Simulation summary

Compound & Symmetry & Case & Functional & Result & experiment \\
\hline
PbCs2O3 & Cmcm & - & GGA-PBEsol & enthalpy of formation -1.26 eV/atom & - \\
Al3Ga3N5As & Cm & - & PET-OMat-S (machine-learned potential) & θD^el 600.2 K & - \\
ScLaO3 & P-3m1 & - & GGA-PBE & harmonic mean of the directional hole effective masses 3.697 m_0 & - \\
Zn5MgO6 & P3m1 & (0001)-plane biaxial strain: +2% & GGA-PBE & lattice strain Δd/d0 of the (0001) planes -1.971 % & - \\
HfSn3O8 & Cmmm & - & r²SCAN & me* 0.29 m_0 & - \\
Co4ZrCaSi4 & C2/m & -2.25% [010] uniaxial strain & GGA-PBEsol & V/N 13.6 A^3/atom & - \\
LaNbO3 & Pm-3m & - & SevenNet-l3i5 (machine-learned potential) & V/N 13.7 A^3/atom & - \\
CdMgHF3 & Cmcm & - & GGA-PBE & theoretical band gap 4.14 eV & - \\
TaPb2ScO6 & Amm2 & -1% [001] uniaxial strain & GGA-PBEsol & frequency of the lowest Γ-point optical mode (negative values denote imaginary frequencies) 42.23 cm-1 & - \\
SnTiBa2O6 & P4/mmm & - & r2SCAN+rVV10 & V/N 13.4 A^3/atom & - \\
Zn5S3Se2 & R3m & - & GGA-PBEsol & theoretical min. direct gap 1.498 eV & - \\
HgZn3S3Te & Cm & +0.75% uniaxial strain along [001] & r²SCAN & V/N 23.2 A^3/atom & - \\
AlScGaInO6 & Cm & (001) biaxial strain, ε∥ = +1.5%, ε⊥ = 0 & MACE-MPA-0 (machine-learned potential) & energy relative to the unstrained structure 5.519 meV atom⁻¹; mean in-plane stress (negative in compression) 4.656 GPa & - \\
PdK2Cl4 & P4/mmm & - & r²SCAN & enthalpy of formation -1.62 eV/atom & formation enthalpy = -1083.6 kJ/mol (single crystal, 298 K) \\
GaAl2As3 & P3m1 & on the lattice of GaAl2P3 & GGA-PBEsol & Voigt–Reuss–Hill shear modulus 40.13 GPa; aggregate Young's modulus Y (VRH) 107.8 GPa; C11 178.6 GPa; C12 88.04 GPa; C13 78.06 GPa & - \\
CdBeSeTe & P3m1 & - & GGA-PBE & enthalpy of formation -0.49 eV/atom & - \\